{"compound": "buckled-dimer Si0.5Ge0.5(100)p(2×2) surface without adsorbates", "system": "C atom (in CH3; bonded to 3 H, and to Si of the surface) of reacted Pt(MeCp)Me3 (split into C8H13Pt (on Ge and Si) and CH3 (on Si)), coverage 0.82 × 10¹⁴ cm⁻²", "method": "r²SCAN+rVV10", "remark": "one random arrangement of the alloy; other products may be lower", "shortest C–H bond length [angstrom]": 1.09, "largest bond length d(C–H) [angstrom]": 1.10, "C–Si bond length to the surface [angstrom]": 1.90, "Δz above the uppermost heavy atom of the adsorbate-free surface [angstrom]": 1.3}
{"compound": "c-BN:O (F-43m) with O_N on 3.12% of N sites, 2.7×10²¹ cm⁻³", "system": "periodic impurity array (q = 0), undoped r2SCAN latt. params., site sym. -43m", "method": "DFT (r2SCAN)", "remark": "not checked against measurements", "mean radius R1 of the first coordination shell of O [angstrom]": 1.661, "O off-center displacement [angstrom]": 0.00, "average distance from the original host atom to its nearest neighbors before substitution [angstrom]": 1.563}
{"compound": "elementary step CH3CH* + * → CH2CH* + H* on Ni2Al3(10-11) with Al termination", "method": "optB88-vdW//rev-vdW-DF2", "remark": "not checked against measurements", "reaction energy with each species adsorbed separately [eV]": 0.15}
{"compound": "HZO", "space_group": "Pc", "system": "lanthanum incorporated on the hafnium sublattice complexed with tungsten incorporated on the hafnium sublattice, polar orthorhombic phase, Hf and Zr in alternate (001) planes, charge -1, spin 1, about C1 symmetry, nucleus: Zr with 7 O at 2.03 to 2.26 Å, 3.45 Å from the atom with the most spin", "method": "PBEsol on HSE06 geometries", "remark": "hardly checked against measurements for such a metal; the isotropic part is numerically unsure by about 3 MHz; the isotropic part lacks core polarization", "⁹¹Zr isotropic hyperfine coupling constant [MHz]": -6.93}
{"compound": "amorphous indium gallium zinc oxide with an atomic ratio of In:Ga:Zn = 2:1:3", "system": "O atom (bonded to 2 In, 1 Ga and 1 Zn; 2.83 Å from the defect) at an O vacancy holding one H (charge +1; as H on metal; the missing O was bonded to 2 In and 1 Ga; nearest metals In at 2.1 Å, In at 2.3 Å, Ga at 2.7 Å, Zn at 3.0 Å and Ga at 3.2 Å)", "method": "DFT (r2SCAN)", "remark": "not checked against measurements; a learned potential made the glass; includes a lasting rearrangement of the glass; without the cell's charged background, about 0.2 eV higher per unit of positive charge; with the core hole its sign may differ", "O 1s XPS binding energy shift (initial-state approximation) referenced to the mean of all O sites in the defect-free film [eV]": -0.31, "initial-state chemical shift of the O 1s XPS binding energy from the same atom's defect-free value [eV]": 0.19}
{"compound": "Os2Al3 intermetallic", "space_group": "I4/mmm", "system": "freestanding 0.67 nm thick membrane with (101) surface orientation, made, 11 atomic planes, both surfaces truncated at the Al plane 0.59 Å above the next Al plane, current in the [010] direction at 300 K", "method": "PBEsol + non-self-consistent spin-orbit coupling on rescaled r²SCAN geometries", "remark": "not checked against measurements", "width-normalised ballistic conductance for a chemical potential shift of -0.2 eV [G₀/nm]": 3.96, "width-normalised ballistic conductance for a chemical potential shift of -0.1 eV [G₀/nm]": 5.05, "width-normalised ballistic conductance for a chemical potential shift of +0.1 eV [G₀/nm]": 4.23, "width-normalised ballistic conductance for a chemical potential shift of +0.2 eV [G₀/nm]": 4.06}
{"compound": "H adatom on the mixed Si/Ti-terminated TiSi(210) surface", "system": "axes b < c < a, 1.0 H atoms/nm², most stable site", "method": "rev-vdW-DF2", "remark": "this method missed its lab check on pure metals", "H binding energy on the surface relative to half a gas-phase H2 molecule (negative if exothermic) [eV]": -0.25}
{"compound": "amorphous indium gallium zinc oxide with an atomic ratio of In:Ga:Zn = 2:3:1", "system": "O atom (bonded to 1 In and 2 Ga; 3.41 Å from the defect) at an O vacancy holding two H (charge 0; as two H on metals; the missing O was bonded to 1 In and 2 Ga; nearest metals Ga at 1.8 Å, In at 2.2 Å, Ga at 2.4 Å, Ga at 3.4 Å and Ga at 3.8 Å)", "method": "LAK on r²SCAN geometries", "remark": "such values missed their lab check; a learned potential made the glass", "¹⁷O quadrupolar coupling constant C_Q [MHz]": 5.77}
{"compound": "IGZO", "system": "O PKA, layered Ga/Zn-ordered phase, b < a < c, coordinated to 2 Ga + 2 Zn, 182 atoms, T = 0 K, direction [-0.03 -1 -0.16] at 44° to the closest bond, passing 0.7 Å from the Ga atom 3.9 Å along the path, one run at 17.2 eV recoil", "method": "r²SCAN molecular dynamics", "final number of gallium vacancies (V_Ga)": 0.00, "final number of indium vacancies (V_In)": 0.00, "final number of oxygen vacancies (V_O)": 1, "final number of zinc vacancies (V_Zn)": 0.00, "residual misplaced atom count (interstitial, shifted or anti-site)": 2, "N_repl (same-species replacements)": 0.00}
{"compound": "aqueous oxidation of the Si-H bond of Si-H at a corner of a ten-atom cage cut from silicon and capped with H, as on a (111) face (a cluster model of silicon) by H2O2 with HCl", "system": "3 extra waters included explicitly, relative to the preassociated etchant at 1 M, single-step oxidation path", "method": "B3LYP-D4/C-PCM", "remark": "this method missed its lab check; B3LYP-D4 and ωB97M-V disagree, so the saddle may be misplaced", "Gibbs free energy rise ΔG (25 °C, between the two barrier-defining points of ωB97M-V) [kJ mol⁻¹]": 108.3}
{"compound": "a single Nb adatom on W(211)", "method": "transition-state theory on RPBE with PBEsol's prefactor", "remark": "the same calculation in r2SCAN+rVV10 missed its lab check on barriers", "Γ_hop per path in the second easiest direction at 25 °C [s⁻¹]": 2.6e-35, "Γ_hop per path in the second easiest direction at 100 °C [s⁻¹]": 7.7e-26, "Γ_hop per path in the second easiest direction at 250 °C [s⁻¹]": 4.7e-15, "Γ_hop per path in the second easiest direction at 400 °C [s⁻¹]": 4.5e-09}
{"compound": "reaction Ni(EtCp)2* → Ni(EtCp)* + (EtCp)* on Al/Ni-terminated NiAl(110) precovered with 11.0 H per nm²", "system": "A = 1.64 nm²", "method": "RPBE//rev-vdW-DF2", "remark": "the clean surface's value is doubtful", "TS energy shift, covered minus clean surface, gas-referenced [eV]": 0.26}
{"compound": "diffusion of the pair of substitutional Sn and a vacancy on Si sites in bulk MnP-type NiSi", "method": "DFT-PBEsol", "remark": "not checked against measurements", "activation barrier for migration [eV]": 1.53}
{"compound": "elementary step SiH2I2* → SiH2I* + I* on the I-precovered (6.1 per nm²) Si-terminated NiSi2(111) surface", "system": "A = 1.15 nm²", "method": "rev-vdW-DF2", "remark": "this method missed its lab check on clean surfaces' barriers; it binds differently on the clean surface", "TS energy shift, covered minus clean surface, gas-referenced [eV]": 0.52}
{"compound": "amorphous Ga-Zn oxide (Ga:Zn = 1:2)", "system": "Ga atom (bonded to 4 O at 1.82 to 1.89 Å), defect-free, quenched sample 3", "method": "r²SCAN with semicore states", "remark": "such values missed their lab check; a learned potential made the glass", "C_Q(⁷¹Ga) [MHz]": -21.8}
{"compound": "Al2SbAs", "space_group": "P-4m2", "system": "hydrogen at an interstitial site, chemically ordered alloy, elemental reservoirs (Δμi = 0 for all species)", "method": "hybrid DFT (HSE06)", "remark": "a lower state may be missing; not checked against measurements", "ΔHf (EF = E_VBM + Eg/2) [eV]": 1.11, "equilibrium charge state for a mid-gap Fermi level [e]": -1, "E_form at the VBM (q = +1) [eV]": 0.59, "E_form at the VBM (q = -1) [eV]": 1.79}
{"compound": "indium arsenide", "system": "cobalt incorporated on the indium sublattice, defect conc. 1E20/cm3, q = -1, 3 unpaired e⁻, excl. free-carrier scattering", "method": "PBEsol (partly with r²SCAN force constants) + T-matrix and Boltzmann transport", "remark": "the same calculation in r2SCAN missed its lab check on dopants that give free carriers; leaves out scattering by the defect's spin or reorientation; the host's gap nearly or wholly closes in this functional", "average phonon-defect relaxation rate 1/τ at 0.5 THz, mass mismatch only [ns⁻¹]": 0.018, "average phonon-defect relaxation rate 1/τ at 1 THz, mass mismatch only [ns⁻¹]": 0.48, "average phonon-defect relaxation rate 1/τ at 1.5 THz, mass mismatch only [ns⁻¹]": 9.1, "average phonon-defect relaxation rate 1/τ at 2 THz, mass mismatch only [ns⁻¹]": 19}
{"compound": "cadmium telluride", "system": "yttrium incorporated on the cadmium sublattice, charge +1, atom: Te with 3 Cd at 2.89 Å and 1 Y at 2.95 Å, 3.0 Å from the defect", "method": "DFT (r2SCAN)", "net Bader charge on Te in the ground state [e]": -0.84, "Te Bader charge variation ΔQ with respect to the perfect lattice [e]": -0.24}
{"compound": "Ir(100) with adsorbed CH3CHO", "method": "rev-vdW-DF2", "remark": "some starts fell apart, so it may be short-lived", "nearest surface Ir distance from adsorbate C [angstrom]": 2.14, "nearest surface Ir distance from adsorbate O [angstrom]": 1.98, "length of the longest C-H bond within the adsorbed species [angstrom]": 1.11, "adsorbate C–C bond length [angstrom]": 1.51, "C-O bond length of the adsorbed species [angstrom]": 1.38}
{"compound": "CH3OH adsorbate on the Hf/N-terminated HfN(100) facet", "method": "rev-vdW-DF2", "nearest surface Hf distance from adsorbate O [angstrom]": 2.33, "C-H bond length of the adsorbed species [angstrom]": 1.10, "C-O bond length of the adsorbed species [angstrom]": 1.45, "O-H bond length of the adsorbed species [angstrom]": 0.98}
{"compound": "ruthenium monosilicide", "space_group": "Pm-3m", "system": "compressed along the [111] axis, cell otherwise free to relax", "method": "DFT (r2SCAN)", "tensile modulus at low strain [GPa]": 207}
{"compound": "monoclinic hafnium oxide", "space_group": "P21/c", "system": "carbon incorporated on the oxygen sublattice complexed with titanium incorporated on the hafnium sublattice, charge -2, on the O site with 4 Hf at 2.14 to 2.25 Å, atom: Ti with 1 C at 1.91 Å and 6 O at 2.00 to 2.44 Å, part of the defect", "method": "PBEsol ΔSCF on r²SCAN geometries", "remark": "such values missed their lab check, which had only other elements", "Ti 2p core-level shift with respect to Ti_Hf in the 0 charge state [eV]": -2.24}
{"compound": "Ga7AlAs8", "space_group": "F-43m", "system": "Sb on Al's site, an ordered alloy", "method": "r²SCAN with HSE06 band edges", "remark": "spin-orbit coupling matters here, and is left out", "(2+/+) charge transition level above the VBM [eV]": 0.73, "(2+/+) charge transition level below the CBM [eV]": 0.75, "(+/0) charge transition level above the VBM [eV]": 1.22, "(+/0) charge transition level below the CBM [eV]": 0.26}
{"compound": "a-Ga-Zn-O (cation ratio Ga:Zn = 1:1)", "system": "O atom (bonded to 1 Ga and 2 Zn; 3.52 Å from the defect) at an O vacancy (charge 0; the missing O was bonded to 1 Ga and 3 Zn; nearest metals Zn at 1.6 Å, Ga at 1.6 Å, Zn at 1.8 Å, Ga at 3.0 Å and Zn at 3.0 Å)", "method": "DFT (r2SCAN)", "remark": "not checked against measurements; a learned potential made the glass; with the core hole its sign may differ", "O 1s XPS binding energy shift (initial-state approximation) referenced to the mean of all O sites in the defect-free film [eV]": -0.23, "initial-state chemical shift of the O 1s XPS binding energy from the same atom's defect-free value [eV]": -0.02}